Simulation summary

- a bilayer of WSSe (Se-W-S from the bottom) on WSe2 in AbA BcB stacking, sites lettered from the bottom, anions in capitals, strained to a common lattice: rev-vdW-DF2 in Quantum ESPRESSO on VASP's geometries (remark: not checked against measurements; a Janus layer's step is sensitive to this code's pseudopotentials) out-of-plane potential difference (top minus bottom, in vacuum) -684.5 mV